DFT results

formula & case & method & remark & result \\
\hline
α-cristobalite SiO2(101) with 4.9 single silanols per nm² & reaction O-H* + SiH2I2 → O-SiHI2* + H2 (first ligand exchange), 1.63 nm² cell & r²SCAN+rVV10 & this method missed its lab check on barriers & E$_{act}$ (adsorbed reactants → TS) 1.44 eV; TS energy relative to isolated reactants 0.91 eV; activation barrier for the reverse reaction, starting from the adsorbed products 2.21 eV; effective barrier with desorption included (largest climb from any state to a later one along the reaction path) 1.44 eV \\
Si(100)-(2×1) with Cl-Si-Si-Cl surface dimers (one Cl per dimer atom) & reaction B2H6 → B2H5* + H* (opening one of the surface's Si-Si bonds), 1.18 nm² cell & HSE06-D3(BJ)//r²SCAN+rVV10 & r2SCAN+rVV10 missed its lab check on barriers & surface reaction barrier starting from the adsorbed state 2.58 eV; E$_{TS}$ relative to the separated reactants 2.38 eV \\
H-terminated Si$_{0.5}$Ge$_{0.5}$(100)-(2×1) with one H per dimer atom & reaction Si-H* + SiMe3(NMe2) → Si-SiMe3* + HNMe2 (ligand exchange on a hydrogen-ended surface), 1.22 nm² cell & ωB97M-V//r²SCAN+rVV10 with a CCSD(T) cluster correction & not checked against measurements; one random arrangement of the alloy & barrier height referenced to the adsorbed state 1.23 eV; E$_{TS}$ relative to separated reactants 0.72 eV; E$_{a}$,rev (from adsorbed products) 1.02 eV; overall reaction barrier, maximum energy rise from any state to a subsequent state, including product desorption 1.23 eV \\
β-Si$_{3}$N$_{4}$(0001) with surface group densities of 6.0 nm⁻² for NH$_{2}$ and 6.0 nm⁻² for NH & etch step (*N)2(*NH)Si(CH3) + H2O(g) → (*N)2Si(CH3)(OH)···*NH2 (H2O adding across the Si-N back bond (to *NH)), 1.50 nm² cell & HSE06-D3(BJ)//r²SCAN+rVV10 with a CCSD(T) cluster correction & r2SCAN+rVV10 missed its lab check on barriers & E$_{act}$ (adsorbed reactants → TS) 2.31 eV; TS energy relative to isolated reactants 1.83 eV; reverse barrier height 0.65 eV \\